DFT results

Compound	Symmetry	System	Theory	Remark	Surface energy [J/m²]
trigonal Al2InN3	P-3m1	(10-10)-oriented surface, thickness t = 13.1 Å	revTPSS	doubtful: it includes the strain energy of another functional's geometry	3.09